r²SCAN run on yttrium copper hafnium sulfide YCuHfS4 (Imma) finished: bulk over shear modulus = 2.07, longitudinal sound speed = 4.92 km/s, transverse sound speed = 2.67 km/s, mean sound speed = 2.97 km/s, Debye temperature = 318 K, minimum lattice thermal conductivity = 0.74 W/(m K)
r²SCAN run on sodium uranium titanium oxide Na2UTiO6 (R3) finished: bulk over shear modulus = 2.80, longitudinal sound speed = 4.67 km/s, transverse sound speed = 2.30 km/s, mean sound speed = 2.58 km/s, Debye temperature = 324 K, minimum lattice thermal conductivity = 0.92 W/(m K)
r2SCAN+rVV10 run on C14H18O12S2Zn (P-1) finished: bulk over shear modulus = 2.82, longitudinal sound speed = 4.57 km/s, transverse sound speed = 2.24 km/s, mean sound speed = 2.52 km/s, Debye temperature = 359 K, minimum lattice thermal conductivity = 1.2 W/(m K)
r2SCAN+U run on yttrium chromium tin oxide YCrSnO6 (Cc) finished: bulk over shear modulus = 2.34, longitudinal sound speed = 6.64 km/s, transverse sound speed = 3.46 km/s, mean sound speed = 3.88 km/s, Debye temperature = 500 K, minimum lattice thermal conductivity = 1.4 W/(m K)
r²SCAN run on intermetallic Fe2Pd8Bi (C2/m) (remark: metallic, and in good metals electrons carry most of the heat) finished: bulk over shear modulus = 3.66, longitudinal sound speed = 4.31 km/s, transverse sound speed = 1.93 km/s, mean sound speed = 2.18 km/s, Debye temperature = 260 K, minimum lattice thermal conductivity = 0.73 W/(m K)
r²SCAN run on intermetallic ZrNiZn4 (Pmma) (remark: metallic, and in good metals electrons carry most of the heat) finished: bulk over shear modulus = 2.49, longitudinal sound speed = 4.96 km/s, transverse sound speed = 2.54 km/s, mean sound speed = 2.84 km/s, Debye temperature = 344 K, minimum lattice thermal conductivity = 0.92 W/(m K)
r²SCAN run on tantalum cobalt silicide Ta6Co16Si7 (Fm-3m) (remark: metallic, and in good metals electrons carry most of the heat) finished: bulk over shear modulus = 1.73, longitudinal sound speed = 6.35 km/s, transverse sound speed = 3.63 km/s, mean sound speed = 4.03 km/s, Debye temperature = 526 K, minimum lattice thermal conductivity = 1.5 W/(m K)
r²SCAN run on intermetallic Cr4Al11 (P-1) (remark: metallic, and in good metals electrons carry most of the heat) finished: bulk over shear modulus = 1.32, longitudinal sound speed = 7.26 km/s, transverse sound speed = 4.46 km/s, mean sound speed = 4.92 km/s, Debye temperature = 596 K, minimum lattice thermal conductivity = 1.5 W/(m K)
r2SCAN+rVV10 run on C5H4CoNO3P (P2_1/c) finished: bulk over shear modulus = 2.27, longitudinal sound speed = 4.18 km/s, transverse sound speed = 2.20 km/s, mean sound speed = 2.46 km/s, Debye temperature = 335 K, minimum lattice thermal conductivity = 1.0 W/(m K)
r²SCAN run on Sc8PSe3S3 (R-3m) (remark: metallic, and in good metals electrons carry most of the heat) finished: bulk over shear modulus = 1.58, longitudinal sound speed = 6.27 km/s, transverse sound speed = 3.67 km/s, mean sound speed = 4.07 km/s, Debye temperature = 448 K, minimum lattice thermal conductivity = 1.0 W/(m K)
r2SCAN+rVV10 run on C10H12Cl2CuN4O2 (P-1) finished: bulk over shear modulus = 2.14, longitudinal sound speed = 3.62 km/s, transverse sound speed = 1.94 km/s, mean sound speed = 2.17 km/s, Debye temperature = 301 K, minimum lattice thermal conductivity = 0.91 W/(m K)
r2SCAN+U run on KFe(HPO3)2 (P6_3mc) finished: bulk over shear modulus = 1.81, longitudinal sound speed = 5.86 km/s, transverse sound speed = 3.31 km/s, mean sound speed = 3.68 km/s, Debye temperature = 471 K, minimum lattice thermal conductivity = 1.3 W/(m K)